First-principles data

Crystal & System & Theory & Remark & Isotropic ¹³⁹La hyperfine coupling a [MHz] & Axial ¹³⁹La hyperfine coupling b (A∥ = a + 2b) [MHz] \\
\hline
A-type La$_{2}$O$_{3}$ & defect pair of Hf at the La position and Sr at the La position (Hf$_\text{La}$–Sr$_\text{La}$), charge +1, spin 1/2, about C1 symmetry, nucleus: La with 7 O at 2.34 to 2.80 Å, 2.8 Å from the atom with the most spin & DD-PBE0 on HSE06 geometries & a lower, rearranged state exists; the isotropic part lacks core polarization & -20.0 & -1.21 \\